Task: estimate the r²SCAN result for PdZn7 (Fm-3m, #225).
Answer: cell parameter a 7.645 Å, density ρ 8.384 g/cc and average distance from each atom to its closest neighbor 2.703 Å

Q: What does MGGAC give for AuIn2Ni11Sc2 (I4/mmm, #139)?
A: The calculated band gap is 0.0 eV.